ThGeSe (I4/mmm), (101) surface, ending in Se over Th and, on the other side, ending in Ge over Se / r2SCAN / mean surface energy: 1.13 J/m² / mean tensile surface stress averaged over directions: 1.5 N/m
MgInGaF6(0001) slab (#149), half a layer of In termination above 3 F, from the bulk band edges / HSE06 / ionization energy: 6.54 eV
Ca2Ir2Si(0 0 1) slab (#15), half a layer of Si termination above Ca / r2SCAN / outer atoms move out from slab middle (Si): -0.26 Å
Ba(NH3)(BH4)2(1 0 1) slab (#62), 2 H termination above half a layer of H and H, from the bulk band edges / HSE06 / electron affinity: 0.52 eV
BiCo2BP2O10 (P21/m), (100) surface, ending in B (out of BO2) over 2 O, 2 O (out of BO2) and O / r2SCAN+U / filled surface states above valence top: 0.20 eV / empty surface states below conduction bottom: 0.47 eV / tensile surface stress averaged over directions: 0.9 N/m
monoclinic HfO2 (P21/c), C on O's site next to Zr on Hf's site / HSE06 / net spin moment (charge +4): 0 μB / net spin moment (charge +3): 1 μB / net spin moment (charge +1): 1 μB / net spin moment (charge -2): 0 μB
Zr6C2O3N(1 0 -1) slab (#12), Zr6C2O3N termination above Zr6C2O3N / r2SCAN / surface energy: 1.64 J/m2
B1 CaSe, lithium interstitial / r2SCAN+rVV10 with HSE06 band edges / transition level above valence band (+1/0): 2.92 eV / transition level below conduction band (+1/0): 0.05 eV